We ran r2SCAN+rVV10 on CaSr₂GeN (P4/mmm) and found that its Bader partial charge averaged over Sr sites is 1.34 e, its Bader partial charge averaged over Ca sites is 1.36 e, its Bader partial charge averaged over Ge sites is -2.05 e and its Bader partial charge averaged over N sites is -1.99 e.

We ran r²SCAN on ZnFe₄Hf₅ (P4/mmm) and found that its Bader partial charge averaged over Hf sites is 1.26 e, its Bader partial charge averaged over Fe sites is -1.31 e and its Bader partial charge averaged over Zn sites is -1.06 e.

When HfBa₄O₆ (R3̄c) is calculated with r²SCAN, the Bader partial charge averaged over Ba sites is 1.52 e, the Bader partial charge averaged over Hf sites is 2.58 e and the Bader partial charge averaged over O sites is -1.44 e.

When CuIrCa₃ (Pmmn) is calculated with r²SCAN, the Bader partial charge averaged over Ca sites is 1.25 e, the Bader partial charge averaged over Ir sites is -2.44 e and the Bader partial charge averaged over Cu sites is -1.32 e.

When Ba7H12Br2 (P-6) is calculated with r²SCAN, the Bader partial charge averaged over Ba sites is 1.45 e, the Bader partial charge averaged over H sites is -0.71 e and the Bader partial charge averaged over Br sites is -0.80 e.

We ran r²SCAN on KH₄C₂PO₆ (P2₁) and found that its Bader partial charge averaged over K sites is 0.90 e, its Bader partial charge averaged over H sites is 0.39 e, its Bader partial charge averaged over C sites is 1.09 e, its Bader partial charge averaged over P sites is 3.87 e and its Bader partial charge averaged over O sites is -1.42 e.

We ran r2SCAN+rVV10 on Pt₃TeS₈ (R3̄m) and found that its Bader partial charge averaged over Pt sites is 0.52 e, its Bader partial charge averaged over Te sites is 1.27 e and its Bader partial charge averaged over S sites is -0.36 e.

When V₆BaS₈ (R3̄) is calculated with r²SCAN, the Bader partial charge averaged over Ba sites is 1.54 e, the Bader partial charge averaged over V sites is 1.29 e and the Bader partial charge averaged over S sites is -1.16 e.

We ran r²SCAN on AlIrCaSi₂ (I4̄m2) and found that its Bader partial charge averaged over Ca sites is 1.36 e, its Bader partial charge averaged over Ir sites is -1.89 e, its Bader partial charge averaged over Al sites is 2.06 e and its Bader partial charge averaged over Si sites is -0.76 e.

When AsP₂O₇ (P1) is calculated with r²SCAN, the Bader partial charge averaged over As sites is 2.54 e, the Bader partial charge averaged over P sites is 3.88 e and the Bader partial charge averaged over O sites is -1.47 e.

When C₁₃H₈N₂OTe (C2) is calculated with r2SCAN+rVV10, the Bader partial charge averaged over C sites is 0.14 e, the Bader partial charge averaged over H sites is 0.07 e, the Bader partial charge averaged over O sites is -1.18 e, the Bader partial charge averaged over N sites is -1.30 e and the Bader partial charge averaged over Te sites is 1.37 e.

We ran r²SCAN on AgMgLaCa (F4̄3m) and found that its Bader partial charge averaged over Ca sites is 1.28 e, its Bader partial charge averaged over La sites is 0.94 e, its Bader partial charge averaged over Mg sites is -0.54 e and its Bader partial charge averaged over Ag sites is -1.68 e.

When Pd₂Ni₂Ti₃P₄ (Pm) is calculated with r²SCAN, the Bader partial charge averaged over Ti sites is 1.52 e, the Bader partial charge averaged over Ni sites is -0.09 e, the Bader partial charge averaged over Pd sites is -0.38 e and the Bader partial charge averaged over P sites is -0.90 e.

When GaZnCaSr (Amm2) is calculated with r²SCAN, the Bader partial charge averaged over Sr sites is 1.27 e, the Bader partial charge averaged over Ca sites is 1.30 e, the Bader partial charge averaged over Zn sites is -1.16 e and the Bader partial charge averaged over Ga sites is -1.42 e.

When BaNi3S3 (P63/m) is calculated with r²SCAN, the Bader partial charge averaged over Ba sites is 1.46 e, the Bader partial charge averaged over Ni sites is 0.47 e and the Bader partial charge averaged over S sites is -0.96 e.

When Rb5AuAs2 (P63/mmc) is calculated with r2SCAN+rVV10, the Bader partial charge averaged over Rb sites is 0.71 e, the Bader partial charge averaged over Au sites is -0.76 e and the Bader partial charge averaged over As sites is -1.39 e.